DFT results

Co9La2Mg (R3m, rhombohedral) by r2SCAN → mean atoms-in-molecules (AIM) basin volume for La 19.7 Å^3, mean atoms-in-molecules (AIM) basin volume for Mg 6.3 Å^3, mean atoms-in-molecules (AIM) basin volume for Co 14.9 Å^3
Nb2Ni3Al (P63/mmc) by r2SCAN → mean atoms-in-molecules (AIM) basin volume for Nb 14.9 Å^3, mean atoms-in-molecules (AIM) basin volume for Ni 14.5 Å^3, mean atoms-in-molecules (AIM) basin volume for Al 6.9 Å^3
C17H15ClO2 (P21, monoclinic) by r2SCAN+rVV10 → mean atoms-in-molecules (AIM) basin volume for C 10.1 Å^3, mean atoms-in-molecules (AIM) basin volume for H 6.3 Å^3, mean atoms-in-molecules (AIM) basin volume for O 15.1 Å^3, mean atoms-in-molecules (AIM) basin volume for Cl 30.5 Å^3
Sc4CuAl3 (P4/mmm) by r2SCAN → mean atoms-in-molecules (AIM) basin volume for Sc 12.4 Å^3, mean atoms-in-molecules (AIM) basin volume for Cu 21.8 Å^3, mean atoms-in-molecules (AIM) basin volume for Al 26.2 Å^3
Cl6KLaTl2 (P21/c, monoclinic) by r2SCAN+rVV10 → mean atoms-in-molecules (AIM) basin volume for K 20.8 Å^3, mean atoms-in-molecules (AIM) basin volume for Tl 32.2 Å^3, mean atoms-in-molecules (AIM) basin volume for La 20.6 Å^3, mean atoms-in-molecules (AIM) basin volume for Cl 35.1 Å^3
C7H12O4 (C2, monoclinic) by r2SCAN+rVV10 → mean atoms-in-molecules (AIM) basin volume for C 7.3 Å^3, mean atoms-in-molecules (AIM) basin volume for H 5.7 Å^3, mean atoms-in-molecules (AIM) basin volume for O 15.4 Å^3
F6Fr2GaTl (Fm-3m, cubic) by r2SCAN → mean atoms-in-molecules (AIM) basin volume for Fr 37.4 Å^3, mean atoms-in-molecules (AIM) basin volume for Tl 26.8 Å^3, mean atoms-in-molecules (AIM) basin volume for Ga 6.5 Å^3, mean atoms-in-molecules (AIM) basin volume for F 14.9 Å^3
Cu2HgSnTe4 (I-42m, tetragonal) by r2SCAN+rVV10 → mean atoms-in-molecules (AIM) basin volume for Cu 17.2 Å^3, mean atoms-in-molecules (AIM) basin volume for Hg 29.1 Å^3, mean atoms-in-molecules (AIM) basin volume for Sn 26.7 Å^3, mean atoms-in-molecules (AIM) basin volume for Te 37.0 Å^3
La8PtSn2 (C2/m, monoclinic) by r2SCAN → mean atoms-in-molecules (AIM) basin volume for La 30.1 Å^3, mean atoms-in-molecules (AIM) basin volume for Pt 36.5 Å^3, mean atoms-in-molecules (AIM) basin volume for Sn 41.4 Å^3
SrIn3 (P63/mmc) by r2SCAN → mean atoms-in-molecules (AIM) basin volume for Sr 20.9 Å^3, mean atoms-in-molecules (AIM) basin volume for In 31.6 Å^3
FeNpO8Sc2 (Cmmm, orthorhombic) by r2SCAN+U → mean atoms-in-molecules (AIM) basin volume for Fe 8.1 Å^3, mean atoms-in-molecules (AIM) basin volume for Sc 8.5 Å^3, mean atoms-in-molecules (AIM) basin volume for Np 13.1 Å^3, mean atoms-in-molecules (AIM) basin volume for O 13.5 Å^3
olivine-type lithium zinc bromide by r2SCAN → mean atoms-in-molecules (AIM) basin volume for Li 4.0 Å^3, mean atoms-in-molecules (AIM) basin volume for Zn 13.7 Å^3, mean atoms-in-molecules (AIM) basin volume for Br 37.8 Å^3
CuPtZr2 (Amm2, orthorhombic) by r2SCAN → mean atoms-in-molecules (AIM) basin volume for Zr 14.7 Å^3, mean atoms-in-molecules (AIM) basin volume for Pt 25.4 Å^3, mean atoms-in-molecules (AIM) basin volume for Cu 18.9 Å^3
Cu5Te6 (C2/m, monoclinic) by r2SCAN → mean atoms-in-molecules (AIM) basin volume for Cu 13.4 Å^3, mean atoms-in-molecules (AIM) basin volume for Te 29.6 Å^3
Sr2LaGe6 (P6/mmm) by r2SCAN → mean atoms-in-molecules (AIM) basin volume for Sr 19.8 Å^3, mean atoms-in-molecules (AIM) basin volume for La 24.3 Å^3, mean atoms-in-molecules (AIM) basin volume for Ge 27.0 Å^3
LuGa(BO3)2 (R-3) by r2SCAN → mean atoms-in-molecules (AIM) basin volume for Lu 11.8 Å^3, mean atoms-in-molecules (AIM) basin volume for Ga 6.9 Å^3, mean atoms-in-molecules (AIM) basin volume for B 1.5 Å^3, mean atoms-in-molecules (AIM) basin volume for O 12.8 Å^3
H7IO10S (P-1, triclinic) by r2SCAN+rVV10 → mean atoms-in-molecules (AIM) basin volume for H 1.5 Å^3, mean atoms-in-molecules (AIM) basin volume for S 3.5 Å^3, mean atoms-in-molecules (AIM) basin volume for I 8.4 Å^3, mean atoms-in-molecules (AIM) basin volume for O 16.3 Å^3
Co3LaSi7 (R-3c, rhombohedral) by r2SCAN → mean atoms-in-molecules (AIM) basin volume for La 17.6 Å^3, mean atoms-in-molecules (AIM) basin volume for Co 12.8 Å^3, mean atoms-in-molecules (AIM) basin volume for Si 13.9 Å^3
Ti2IrPd (P4/mmm) by r2SCAN → mean atoms-in-molecules (AIM) basin volume for Ti 9.8 Å^3, mean atoms-in-molecules (AIM) basin volume for Ir 22.1 Å^3, mean atoms-in-molecules (AIM) basin volume for Pd 18.7 Å^3
GeLi4O6Tc (C2, monoclinic) by r2SCAN → mean atoms-in-molecules (AIM) basin volume for Li 2.9 Å^3, mean atoms-in-molecules (AIM) basin volume for Ge 6.1 Å^3, mean atoms-in-molecules (AIM) basin volume for Tc 10.4 Å^3, mean atoms-in-molecules (AIM) basin volume for O 13.0 Å^3
Mo2O6TiV (R3, rhombohedral) by r2SCAN+U → mean atoms-in-molecules (AIM) basin volume for Ti 7.0 Å^3, mean atoms-in-molecules (AIM) basin volume for V 9.4 Å^3, mean atoms-in-molecules (AIM) basin volume for Mo 12.4 Å^3, mean atoms-in-molecules (AIM) basin volume for O 11.9 Å^3
Ir2MgTa (Pmmm, orthorhombic) by r2SCAN → mean atoms-in-molecules (AIM) basin volume for Mg 5.0 Å^3, mean atoms-in-molecules (AIM) basin volume for Ta 12.2 Å^3, mean atoms-in-molecules (AIM) basin volume for Ir 22.4 Å^3
Al8CuRh2 (C2/m, monoclinic) by r2SCAN → mean atoms-in-molecules (AIM) basin volume for Rh 33.1 Å^3, mean atoms-in-molecules (AIM) basin volume for Cu 20.2 Å^3, mean atoms-in-molecules (AIM) basin volume for Al 9.5 Å^3
Cu3F3MoO3 (R3, rhombohedral) by r2SCAN → mean atoms-in-molecules (AIM) basin volume for Cu 12.2 Å^3, mean atoms-in-molecules (AIM) basin volume for Mo 9.1 Å^3, mean atoms-in-molecules (AIM) basin volume for O 11.8 Å^3, mean atoms-in-molecules (AIM) basin volume for F 12.9 Å^3
Na3SiTe3 (P21/c, monoclinic) by r2SCAN+rVV10 → mean atoms-in-molecules (AIM) basin volume for Na 10.9 Å^3, mean atoms-in-molecules (AIM) basin volume for Si 15.9 Å^3, mean atoms-in-molecules (AIM) basin volume for Te 54.7 Å^3
Au2GaMg (P63/mmc, hexagonal) by r2SCAN → mean atoms-in-molecules (AIM) basin volume for Mg 6.2 Å^3, mean atoms-in-molecules (AIM) basin volume for Au 25.5 Å^3, mean atoms-in-molecules (AIM) basin volume for Ga 15.2 Å^3
La2FeGe2 (C2/m) by r2SCAN → mean atoms-in-molecules (AIM) basin volume for La 24.8 Å^3, mean atoms-in-molecules (AIM) basin volume for Fe 16.4 Å^3, mean atoms-in-molecules (AIM) basin volume for Ge 26.7 Å^3
Al2Au2BaCa (P-3m1, trigonal) by r2SCAN → mean atoms-in-molecules (AIM) basin volume for Ba 29.6 Å^3, mean atoms-in-molecules (AIM) basin volume for Ca 12.9 Å^3, mean atoms-in-molecules (AIM) basin volume for Au 37.7 Å^3, mean atoms-in-molecules (AIM) basin volume for Al 16.9 Å^3
C10H6CdN10O6 (C2/c, monoclinic) by r2SCAN+rVV10 → mean atoms-in-molecules (AIM) basin volume for Cd 14.7 Å^3, mean atoms-in-molecules (AIM) basin volume for C 8.3 Å^3, mean atoms-in-molecules (AIM) basin volume for O 15.7 Å^3, mean atoms-in-molecules (AIM) basin volume for N 12.0 Å^3, mean atoms-in-molecules (AIM) basin volume for H 6.0 Å^3
Ag2Cl9Rb3Rh (P-3m1, trigonal) by r2SCAN+rVV10 → mean atoms-in-molecules (AIM) basin volume for Rb 27.4 Å^3, mean atoms-in-molecules (AIM) basin volume for Ag 16.2 Å^3, mean atoms-in-molecules (AIM) basin volume for Rh 13.5 Å^3, mean atoms-in-molecules (AIM) basin volume for Cl 27.7 Å^3
CdCl5CsSn (C2/c, monoclinic) by r2SCAN+rVV10 → mean atoms-in-molecules (AIM) basin volume for Cs 38.8 Å^3, mean atoms-in-molecules (AIM) basin volume for Cd 20.4 Å^3, mean atoms-in-molecules (AIM) basin volume for Sn 22.6 Å^3, mean atoms-in-molecules (AIM) basin volume for Cl 35.7 Å^3
Ag3S4Ta (Pmn21, orthorhombic) by r2SCAN → mean atoms-in-molecules (AIM) basin volume for Ag 21.9 Å^3, mean atoms-in-molecules (AIM) basin volume for Ta 14.9 Å^3, mean atoms-in-molecules (AIM) basin volume for S 26.8 Å^3